Q: What does HISS give for Pt_i in alpha-Al2O3 (μ_tot(q = +4) = 0 μB, μ_tot(q = +3) = 1 μB) (remark: the same atoms are lower as another defect; an unsure charge correction; such values missed their lab check)?
A: The vertical emission energy for recombination of a conduction band electron with the defect in charge state +4 is 4.73 eV, the vertical photoionization energy for electron emission from charge state +3 is 8.54 eV, the photon energy of vertical emission on hole capture at charge +3, if radiative is 0.91 eV and the optical ionization energy (vertical) for hole detrapping from charge +4 is 4.71 eV.

Q: What does HISS give for the N_O-Vac_Ga complex in beta-Ga2O3 (Ga site with 4 O neighbours at a mean 1.84 Å and O site with 3 Ga neighbours at a mean 1.87 Å, magnetic moment 1 μ_B at q = -1 and 0 μ_B at q = -2, metastable configuration at q = -2) (remark: one charge is never the lowest (negative U); the host also self-traps holes; such values missed their lab check)?
A: The photon energy of vertical emission on hole capture at charge -2, if radiative is 2.64 eV.

Q: What does r2SCAN meta-GGA give for Tc_Zr in monoclinic ZrO2 (P2_1/c, monoclinic) (μ_tot(q = +2) = 1 μB, μ_tot(q = +1) = 2 μB) (remark: such energies were too low in their lab check)?
A: The vertical emission energy for recombination of a conduction band electron with the defect in charge state +2 is 2.55 eV.

Task: estimate the r2SCAN meta-GGA result for the C_O-H_i complex in ordered Hf0.5Zr0.5O2 (Pc, monoclinic) (O site, 2 Hf + 2 Zr neighbours at a mean 2.19 Å, net moment 1 μB at charge 0 and 0 μB at charge -1, metastable form at charge 0) (remark: one charge is never the lowest (negative U); the host also self-traps holes; such energies were too low in their lab check).
Answer: photon energy of vertical emission on hole capture at charge -1, if radiative 0.84 eV and optical ionization energy (vertical) for hole detrapping from charge 0 2.81 eV

Q: What does DD-r2SCAN give for the C_O-Si_Hf complex in monoclinic HfO2 (4-fold Hf-coordinated O site, mean distance 2.20 Å, total magnetic moment 0 μB for q = 0 and 1 μB for q = -1) (remark: it has rearranged away from the named sites; one charge is never the lowest (negative U); a lower electronic state was found; the host also self-traps holes; such values missed their lab check)?
A: The photon energy of vertical emission on hole capture at charge -1, if radiative is 1.56 eV and the optical ionization energy (vertical) for hole detrapping from charge 0 is 6.49 eV.

Q: What does HSE06 hybrid DFT give for Ga on Si's site next to a vacancy of Si in 4H-SiC (P63mc) (on the hexagonal site of Si and the hexagonal site of Si, net spin 1 μB at charge 0 and 2 μB at charge -1, in a metastable form at charge -1) (remark: the same atoms are lower as another defect; may be a broken-symmetry spin state; the spin is unsure; the pair isn't bound at some charges; such energies were too low in their lab check)?
A: The vertical emission energy for recombination of a conduction band electron with the defect in charge state 0 is 2.08 eV, the vertical photoionization energy for electron emission from charge state -1 is 2.68 eV, the photon energy of vertical emission on hole capture at charge -1, if radiative is 0.46 eV and the optical ionization energy (vertical) for hole detrapping from charge 0 is 1.06 eV.

Q: What does r2SCAN meta-GGA give for Re on Al's site in wurtzite AlN (P63mc) (net spin 2 μB at charge +2 and 1 μB at charge +1) (remark: such energies were too low in their lab check)?
A: The vertical emission energy for recombination of a conduction band electron with the defect in charge state +2 is 2.27 eV, the vertical photoionization energy for electron emission from charge state +1 is 3.70 eV, the photon energy of vertical emission on hole capture at charge +1, if radiative is 1.21 eV and the optical ionization energy (vertical) for hole detrapping from charge +2 is 2.64 eV.

Q: What does HISS give for the S_N-Vac_Ga complex in wurtzite GaN (total spin moment of 3 μB in the +1 charge state and 2 μB in the 0 charge state, with a metastable structure in the 0 charge state) (remark: the spin is unsure; such values missed their lab check)?
A: The vertical emission energy for recombination of a conduction band electron with the defect in charge state +1 is 1.73 eV, the vertical photoionization energy for electron emission from charge state 0 is 3.14 eV, the photon energy of vertical emission on hole capture at charge 0, if radiative is 0.92 eV and the optical ionization energy (vertical) for hole detrapping from charge +1 is 2.33 eV.